Computed values

| formula | space group | case | method | remark | result | experiment |
|---|---|---|---|---|---|---|
| monoclinic Sn6In6P2N | No. 12 | - | DFT (r2SCAN) | - | mean first-shell distance at the Sn site 2.459 Å | - |
| cubic Ti6In2C | No. 225 | - | LAK | doubtful: it includes the strain energy of another functional's geometry | E_f -0.36 eV/atom | - |
| monoclinic PtSi2O4 | No. 14 | - | hybrid DFT (HSE06) | - | calculated E_gap 1.99 eV | - |
| CuAu5In2 | Pmm2 | +2% biaxial strain in the (010) plane | TM | doubtful: the k-mesh, or the interpolation on it, may be too coarse | DOS within ~0.2 eV of EF 0.308 states/eV per atom | - |
| CaZrPb2O6 | P4mm | - | LDA+U | - | mean atomic volume 14.5 Å3/atom | - |
| monoclinic Sr6AsP2At3 | No. 12 | C2/m ordering, 33% unlike pairs | hybrid DFT (HSE06) | - | theoretical density 4.906 g/cm³; ⟨dNN⟩ 3.185 Å; a-axis length 7.935 Å; b 13.74 Å; c 16.26 Å; β angle of the conventional unit cell 99.36 ° | - |
| hexagonal Sc6RuTe2 | No. 189 | -0.75% uniaxial strain parallel to [1-100] | DFT-PBEsol | - | strain energy Es 0.248 meV/atom; uniaxial normal stress (compression negative) -0.421 GPa | - |
| RhLi7 | Fm-3m | +1.12% shear strain between [001] and [110] | DFT (r2SCAN) | - | calculated E_gap 0.00 eV | - |
| inverse perovskite Sc3InN | - | +1.5% uniaxial strain parallel to [001] | DFT-PBEsol | - | reflectance R at λ = 589 nm 52.75 %; refractive index at a wavelength of 589 nm 4.201; refractive index at a wavelength of 193 nm 1.167; k (193 nm) 1.980 | - |
| SeO4 | C2/c | - | rev-vdW-DF2 | not the ground state | maximum local spin moment 0.458 μ_B | - |
| tetragonal Cs2SnClBr5 | No. 107 | - | DFT-PBEsol | - | elastic modulus C33 17.17 GPa; elastic modulus C44 7.70 GPa; Hill-averaged Poisson ratio 0.264; longitudinal acoustic velocity (polycrystalline average) 2.102 km s⁻¹; shear sound speed (polycrystalline) 1.190 km s⁻¹; Debye temperature from elastic constants 121.1 K | - |
| tetragonal CdMnSi | No. 129 | - | DFT (LDA) | not the ground state | DOS within ~0.2 eV of EF 0.777 states/eV per atom; degree of spin polarisation around EF -31.04 %; maximum local spin moment 1.923 μ_B | - |
| Ti2MoSi2 | P4/mbm | - | DFT-PBEsol | - | DOS within ~0.2 eV of EF 0.424 states/eV per atom | - |
| rhombohedral ordered LaMo0.5W0.5N3 | No. 146 | - | hybrid DFT (HSE06) | - | calculated smallest direct gap 2.281 eV; median optical transition energy E_med 4.692 eV | - |
| tetragonal NpOSe | No. 129 | +0.8% uniaxial strain parallel to [100] | DFT-PBEsol | - | magnetic moment 1.00 Bohr magnetons per atom | - |
| Ni4FeGa5 | P4/mmm | on the lattice of Ru4FeGa5 | MGGAC | - | calculated E_gap 0.00 eV | - |
| cubic ScPtCuGa | No. 216 | - | DFT (r2SCAN) | - | E_f -0.75 eV/atom | - |
| hexagonal Co4PdCu | No. 174 | - | SevenNet-l3i5 (machine-learned potential) | - | mean atomic volume 11.8 Å3/atom | - |
| Cs3VO4 | Imm2 | on the lattice of Cs3TaO4 | LAK | doubtful | hole conductivity effective mass (directional harmonic mean) 4.813 m_e | - |
| L12 PtCu3 | - | -1.5% uniaxial strain parallel to [110] | DFT-PBEsol | - | mean atomic volume 12.4 Å3/atom | - |
| monoclinic Ca2Ni3PdGe2P2 | No. 5 | - | PET-OMat-S (machine-learned potential) | - | GH 44.71 GPa; Hill Young's modulus EH 116.3 GPa; Hill-averaged Poisson ratio 0.300; longitudinal acoustic velocity (polycrystalline average) 5.177 km s⁻¹; shear sound speed (polycrystalline) 2.766 km s⁻¹; Debye temperature from elastic constants 363.6 K | - |
| monoclinic ordered Sn1.5SiGe0.5N4 | No. 8 | - | DD-RSH-CAM | - | calculated E_gap 2.72 eV | - |
| CrPd4Au3 | I4/mmm | spins alternating (001) planes | DFT (r2SCAN) | - | magnetic moment 0.00 Bohr magnetons per atom | - |
| trigonal Ca2PI | No. 156 | - | AM05 | - | E_f -1.37 eV/atom | - |
| chlorothiazide form I (C7H6ClN3O4S2) | - | - | DFT (LDA) | - | calculated smallest direct gap 3.354 eV | - |
| rhombohedral LiCo2IO6 | No. 146 | - | BEEF-vdW | - | calculated smallest direct gap 0.628 eV | - |
| monoclinic silver pyrosilicate | No. 13 | +3% uniaxial strain parallel to [010] | GW (G0W0@PBEsol) | - | calculated E_gap 1.10 eV | - |
| monoclinic HfWO5 | No. 6 | under biaxial strain of -1% in the (001) plane | DFT (r2SCAN) | doubtful | electron effective mass 1.19 m_e | - |
| ZrGaSn2 | I4/mmm | - | PET-OMAD-S (machine-learned potential) | - | wavenumber of the lowest-lying optical phonon at the Brillouin zone centre (negative if imaginary) 83.17 cm-1 | - |
| rhombohedral Ga5N4As | No. 160 | - | PET-MAD-S 1.6 (machine-learned potential) | - | mean atomic volume 13.2 Å3/atom | - |
| orthorhombic C4H12Sn | No. 62 | - | r²SCAN+D3(BJ) | - | mean atomic volume 9.8 Å3/atom | - |
| rhombohedral cadmium sulfide | No. 160 | - | hybrid DFT (HSE06) | - | a-axis length 4.169 Å; c 50.90 Å; theoretical density 4.696 g/cm³; ⟨dNN⟩ 2.549 Å; minimum first-shell distance around S 2.548 Å; first-shell S bond distance (max.) 2.556 Å | CdS (hexagonal, P63mc): density = 4.83 g/cm³ (293 K) |